Simulation summary

[PET-OMat-S (machine-learned potential)] Cr2GaAs [#4], +4.5% [100]/[010] shear strain: strain energy E_s = 7.195 meV atom⁻¹, shearing stress = 3.522 GPa